Calculated properties

Formula; Space group; System; Functional; Remark; Substitution energy [eV]
Pb2SnS2Se; P1; Cl substituting for Se (next to 3 Pb and 3 Sn), 1 in 6; r²SCAN+rVV10+SOC; doubtful: it includes the strain energy of another functional's geometry; -0.48
MgY₂Ag₅; I4/mmm; Gd(Y), 1 in 8; PBEsol; -; 0.12
delafossite CuInO₂; R-3m; Zn(In), 1 in 7; r2SCAN; -; 1.11
Zn₂WO₄; C2/c; S(O) (3-fold site), 1 in 16; PBEsol; -; 3.22
Pb₆STe₅; P-1; Na(Pb) (next to 1 S and 5 Te), 1 in 12; HSE06; doubtful: it includes the strain energy of another functional's geometry; -0.35
RhPt3Al4; R3; Zn substituting for Pt, 1 in 12; HSE06; -; 1.33
skutterudite RhP₃; -; Ru(Rh), 1 in 8; OFR2; doubtful: it includes the strain energy of another functional's geometry; 0.40
ordered InAs₀.₇₅Sb₀.₂₅; P1; Ge(Sb), 1 in 4; LDA; doubtful: it includes the strain energy of another functional's geometry; 0.66
ordered MoS₀.₅Se₁.₅; Pmm2; Cr(Mo) (site 3 of 4), 1 in 8; LDA; doubtful: it includes the strain energy of another functional's geometry; 0.85
Ta2CSeTe; P3m1; P substituting for C, 1 in 7; PET-OMAD-S (machine-learned potential); doubtful: it includes the strain energy of another functional's geometry; 0.13
wurtzstannite Cu₂CdGeS₄; -; As(S) (site 2 of 3), 1 in 16; MACE-MPA-0 (machine-learned potential); -; 1.11
half-Heusler HfRhAs; -; Y(Hf), 1 in 8; PBEsol; -; 0.27
B2 IrAl; -; Mn(Ir), 1 in 16; PET-OMat-S (machine-learned potential); -; 1.07
InGaZnO4; R3m; Cd substituting for In, 1 in 4; optPBE-vdW; doubtful: it includes the strain energy of another functional's geometry; 2.72
Ca₂CrTaO₆; C2/m; Ni(Cr), 1 in 4; N12; "not the ground state; doubtful: it includes the strain energy of another functional's geometry"; 3.36
Y₂ZnSn; P-1; In(Sn), 1 in 8; r2SCAN; -; 0.77
Sr2Bi2O5; P21/m; Zn substituting for Bi (site 2 of 2), 1 in 8; r2SCAN; -; 1.42
AgCuGa4; P4/mmm; Zn substituting for Ag, 1 in 4; r2SCAN; -; -0.04
HfIn2; P4/mmm; Ge substituting for In, 1 in 16; HSE06; -; -0.24
MgAu₇Al₂; Fmmm; Li(Au) (11-fold site), 1 in 21; HSE06; doubtful: it includes the strain energy of another functional's geometry; -0.21
HfVF₆; Fm-3m; Cr(V), 1 in 4; SOGGA; doubtful: it includes the strain energy of another functional's geometry; 1.14
C54 TiSi₂; Fddd; Sn(Ti), 1 in 12; LDA; doubtful: it includes the strain energy of another functional's geometry; 4.78
Pd9Sn2Bi; P4/mmm; Al substituting for Sn, 1 in 4; r²SCAN+SOC; doubtful: it includes the strain energy of another functional's geometry; -0.61
In₂GaSe₃; C2/m; Hg(In) (next to 1 In and 3 Se), 1 in 12; r²SCAN+D3(BJ); -; 1.53